DFT results

triclinic La4Zr3O12 in P-1, no. 2, at 300 K; r2SCAN; lattice thermal conductivity (a): 4.7 W/(m K); lattice thermal conductivity (b): 4.7 W/(m K); lattice thermal conductivity (c): 3.9 W/(m K)
LiLa2HO3 in Immm, electrons; HSE06 + SOC; highest power factor over relaxation time (300 K): 7.2 ×10¹⁰ W/(m K² s); highest power factor over relaxation time (600 K): 17 ×10¹⁰ W/(m K² s); highest power factor over relaxation time (900 K): 26 ×10¹⁰ W/(m K² s)
tetragonal WOCl4 in I4, no. 79; r²SCAN+rVV10; formation energy: -1.44 eV per atom; vs lab value: formation enthalpy = -671.1 kJ/mol (tetragonal, 298 K)
orthorhombic SmBS3 in Pna2_1, no. 33, at 600 K; r2SCAN; median free path (heat carriers): 16 nm; median speed (heat carriers): 2.5 km/s; median lifetime (heat carriers): 4.7 ps
Ca2Pt3O8 in R-3m, at 600 K; r2SCAN; median speed (heat carriers along the worst direction): 2.0 km/s; median lifetime (heat carriers along the worst direction): 26 ps
orthorhombic MgHf2O5 in Cmcm, no. 63, at 300 K; r2SCAN; lattice thermal conductivity: 11 W/(m K); isotopically pure lattice thermal conductivity: 11 W/(m K); lattice thermal conductivity in 100 nm grains: 5.4 W/(m K); lattice thermal diffusivity: 4.7 mm²/s; isochoric heat capacity: 2.39 MJ/(m³ K); heat capacity weighted anharmonic linewidth percent of frequency: 2.3
orthorhombic ZrNiGe in Pnma, no. 62, holes; r²SCAN + SOC (remark: The undoped crystal's own electrons and holes change the coefficient by 10 μV/K or more up to 10²¹ per cm³ at 300 K, up to 10²¹ at 600 K and up to 10²¹ at 900 K, and the second set's often at heavier doping and lower temperature too. Those values, of which some even have their sign reversed, hang on the overlap, and on giving electrons and holes the same relaxation time. HSE06 gives these bands no gap); Seebeck coefficient at 900 K (doping 1e+18 per cm³): -56 μV/K; Seebeck coefficient at 900 K (doping 1e+19 per cm³): -56 μV/K; Seebeck coefficient at 900 K (doping 1e+20 per cm³): -53 μV/K; Seebeck coefficient at 900 K (doping 1e+21 per cm³): -15 μV/K
cubic ZnMnCr4Se8 in F-43m, no. 216; r²SCAN and HSE06 (remark: signs depend on the cell's orientation); piezoelectric stress coefficient (e14): 0.03 C/m²
orthorhombic AgHfF5 in Immm, no. 71, CB electrons; HSE06 + SOC; Seebeck coefficient at 900 K (doping 1e+18 per cm³): -578 μV/K; Seebeck coefficient at 900 K (doping 1e+19 per cm³): -381 μV/K; Seebeck coefficient at 900 K (doping 1e+20 per cm³): -193 μV/K
orthorhombic C8H24Cl4N2Pb in Cmc2_1, no. 36; r²SCAN+rVV10 (remark: without LO-TO splitting); highest zone-center phonon: 3420 cm⁻¹
monoclinic C2H10N2O12S4Zn3 in C2/c, no. 15; r²SCAN+rVV10; isochoric specific heat at 298 K: 0.743 J/(g K)
cubic La6Mg23Sb in Fm-3m, no. 225, La 3d5/2 core level; HSE06; binding energy from the Fermi level: 827.27 eV
Hf2MoO6 in P-1, at 600 K; r²SCAN+U; cubic forces at classical thermal displacements percent of harmonic: 18; four phonon percent of heat carrying phonons scattering: 5; tunnelling percent of conductivity: 7
Tl2TiCl6 in Fm-3m; r²SCAN+rVV10; mean phonon frequency (Tl): 32 cm-1; mean phonon frequency (Ti): 239 cm-1; mean phonon frequency (Cl): 164 cm-1
tetragonal Mn3Ge in I4/mmm, no. 139; r2SCAN; thermal pressure at 300 K (a): 6.0 MPa/K; thermal pressure at 300 K (b): 6.0 MPa/K; thermal pressure at 300 K (c): 6.1 MPa/K
cubic Si in Ia-3, no. 206, CB electrons; r²SCAN + SOC (remark: The undoped crystal's own electrons and holes change the coefficient by 10 μV/K or more up to 10²⁰ per cm³ at 300 K, up to 10²⁰ at 600 K and up to 10²⁰ at 900 K, and the second set's often at heavier doping and lower temperature too. Those values hang on the overlap, and on giving electrons and holes the same relaxation time. r2SCAN can close a real gap. HSE06 gives these bands no gap); Seebeck coefficient at 900 K (doping 1e+18 per cm³): -19 μV/K; Seebeck coefficient at 900 K (doping 1e+19 per cm³): -23 μV/K; Seebeck coefficient at 900 K (doping 1e+20 per cm³): -70 μV/K; Seebeck coefficient at 900 K (doping 1e+21 per cm³): -143 μV/K
tetragonal YIn(PO4)2 in I-4m2, no. 119, at 600 K; r2SCAN; cubic forces at classical thermal displacements percent of harmonic: 18; four phonon percent of heat carrying phonons scattering: 14; tunnelling percent of conductivity: 15
monoclinic ordered Ba0.75Sr0.25MgF4 in Cm, no. 8; r2SCAN (remark: signs depend on the cell's orientation); Pockels coefficient (r31): -1.80 pm/V; Pockels coefficient (r13): 0.67 pm/V; Pockels coefficient (r23): 0.67 pm/V; Pockels coefficient (r62): 0.36 pm/V; Pockels coefficient (r33): -0.36 pm/V; Pockels coefficient (r11): 0.34 pm/V
triclinic SrPdVO5 in P-1, no. 2, at 300 K; r2SCAN; cubic forces at classical thermal displacements percent of harmonic: 16; four phonon percent of heat carrying phonons scattering: 7; tunnelling percent of conductivity: 8
monoclinic K3CeY2Se6 in C2/m, no. 12; r²SCAN+rVV10; rms displacement at 298 K (Y, a): 0.089 Å; rms displacement at 298 K (Y, b): 0.089 Å; rms displacement at 298 K (Y, c): 0.102 Å; rms displacement at 298 K (Se, a): 0.097 Å; rms displacement at 298 K (Se, b): 0.097 Å; rms displacement at 298 K (Se, c): 0.099 Å
monoclinic ordered CuGaSe0.5S1.5 in C2, no. 5, holes; r²SCAN + SOC (remark: The undoped crystal's own electrons and holes change the coefficient by 10 μV/K or more up to 10¹⁸ per cm³ at 900 K, and the second set's often at heavier doping and lower temperature too. Those values hang on the gap, and on giving electrons and holes the same relaxation time. r2SCAN usually makes a gap too narrow. HSE06 gives these bands a gap of 1.93 eV); Seebeck coefficient at 900 K (doping 1e+18 per cm³): 711 μV/K; Seebeck coefficient at 900 K (doping 1e+19 per cm³): 540 μV/K; Seebeck coefficient at 900 K (doping 1e+20 per cm³): 347 μV/K; Seebeck coefficient at 900 K (doping 1e+21 per cm³): 176 μV/K
BeSnSb2 in I-42d; r²SCAN+rVV10; highest mode slope: 15.7 cm-1/GPa; highest mode Gruneisen parameter: 1.71; least Gruneisen parameter of modes from 50 cm-1: -1.4; bulk modulus: 54 GPa
pyrite-type MgTe2 in Pa-3, no. 205, Te 3d core level, reference: NiTe2, in space group 164; r2SCAN; binding energy from the valence band top: 572.48 eV; binding energy shift: -0.14 eV; initial state part of the shift: -1.10 eV; screening part of the shift: 0.96 eV
Ca3Ge2P4 in P21/c, holes; HSE06 + SOC; Seebeck coefficient at 300 K (doping 1e+18 per cm³): 436 μV/K; Seebeck coefficient at 300 K (doping 1e+19 per cm³): 243 μV/K; Seebeck coefficient at 300 K (doping 1e+20 per cm³): 84 μV/K; Seebeck coefficient at 300 K (doping 1e+21 per cm³): 40 μV/K